First-principles data

We ran DFT (PBE) on CoIr₃ (No. 221) and found that its DOS near E_F (about ±0.4 eV) is 1.430 states/eV per atom and its mixing enthalpy (reference states: Ir and Co, both in space group Fm3̄m) is 52.91 meV per atom.
We ran GFN1-xTB (tight binding) on SnSi₅C₃Ge₃ (No. 156) and found that its DOS near E_F (about ±0.4 eV) is 0.106 states/eV per atom.
We ran DFT (PBEsol) on a substitutional platinum impurity at the iron site in FeCo₂ (No. 164) (x_Pt = 11.1%) and found that its DOS near E_F (about ±0.4 eV) is 1.143 states/eV per atom, its electron spin polarization in an energy window around E_F is -45.55 %, its M_tot per cell is 49.82 Bohr magnetons and its largest local magnetic moment (spin contribution) is 2.401 Bohr magnetons.
When WCu₅ (No. 182) is calculated with revPBE, the DOS near E_F (about ±0.4 eV) is 0.680 states/eV per atom.
When Co2Ge (Pnma) is calculated with MS2, the DOS near E_F (about ±0.4 eV) is 0.609 states/eV per atom, the electron spin polarization in an energy window around E_F is -13.81 % and the largest local magnetic moment (spin contribution) is 1.075 Bohr magnetons.
When a substitutional cadmium impurity at the aluminum site (site 2 of 3) in WAl₅ (No. 182) (1-in-30 replacement) is calculated with DFT (r2SCAN), the DOS near E_F (about ±0.4 eV) is 0.171 states/eV per atom.
When TiSi₂ (No. 15) is calculated with DFT (PBEsol), the DOS near E_F (about ±0.4 eV) is 0.281 states/eV per atom.
When a substitutional vanadium impurity at the tantalum site (3-fold site) in Ta₂Nb₂C₃ (No. 160) (1-in-8 replacement) is calculated with DFT (r2SCAN), the DOS near E_F (about ±0.4 eV) is 0.335 states/eV per atom.
When a neutral silicon vacancy in HfTiGe₂Si₂ (No. 22) (36-atom supercell) is calculated with rev-vdW-DF2, the DOS near E_F (about ±0.4 eV) is 0.448 states/eV per atom.
When Ru₂P (No. 62) is calculated with DFT (PBE), the DOS near E_F (about ±0.4 eV) is 0.897 states/eV per atom.
When Li₂Sn₅ (No. 127) is calculated with vdW-DF-cx, the DOS near E_F (about ±0.4 eV) is 0.343 states/eV per atom.
We ran DFT (r2SCAN) on Cl substituting for S (site 5 of 6) in HfNbSnS6 (P3m1) (1 in 24) (remark: doubtful: the average over energy may be far from the value at the Fermi level itself, and can even change the other way) and found that its DOS near E_F (about ±0.4 eV) is 0.204 states/eV per atom.